Calculated properties

When SiCl(CH₃)₃ + CH₃SH → SiCl(CH₃)₂(SCH₃) + CH₄ (gas-phase protonolysis) is calculated with ωB97M-V//ωB97X-D3(BJ), the reaction enthalpy at 298 K is -58.6 kJ/mol, the Gibbs energy of reaction at 100 °C and 1 bar is -52.9 kJ/mol, the Gibbs energy of reaction at 200 °C and 1 bar is -50.9 kJ/mol, the Gibbs energy of reaction at 300 °C and 1 bar is -48.6 kJ/mol and the Gibbs energy of reaction at 400 °C and 1 bar is -46.3 kJ/mol. When the gas-phase ligand exchange MoH2(EtCp)2 + AlH3 → MoH3(EtCp) + AlH2(EtCp) is calculated with PBE0-D3(BJ)//ωB97X-D3(BJ) (remark: not checked against measurements), the reaction enthalpy at 298 K is 231.2 kJ/mol. We ran ωB97M-V//ωB97X-D3(BJ) on the gas-phase addition RuOF4 + HBr → Ru(OH)BrF4 (remark: not checked against measurements; spin-contaminated) and found that its reaction enthalpy at 298 K is 5.8 kJ/mol, its Gibbs energy of reaction at 100 °C and 1 bar is 48.8 kJ/mol, its Gibbs energy of reaction at 200 °C and 1 bar is 60.2 kJ/mol, its Gibbs energy of reaction at 300 °C and 1 bar is 71.4 kJ/mol and its Gibbs energy of reaction at 400 °C and 1 bar is 82.4 kJ/mol. When the gas-phase ligand exchange AlH(C2H5)2 + SiH4 → AlH2(C2H5) + SiH3CH2CH3 is calculated with PBE0-D3(BJ)//ωB97X-D3(BJ) (remark: not checked against measurements), the reaction enthalpy at 298 K is -3.6 kJ/mol.